Calculated properties

* 4H-SiC in P63mc, phosphorus–fluorine defect pair (P_Si–F_i), 4H polytype, charge +1, spin 1/2, on the quasi-cubic site of Si, about C1 symmetry, nucleus: C with 1 P at 1.77 Å, 2 Si at 1.83 to 1.90 Å and 1 F at 2.02 Å, with the most spin: PBEsol on HSE06 geometries (remark: this charge is never the stable one) isotropic ¹³C hyperfine coupling constant 61.5 MHz, axial component b of the carbon-13 hyperfine tensor (A∥ = a + 2b) 58.5 MHz, site spin magnetisation (Voronoi-cell integration) 0.598 electrons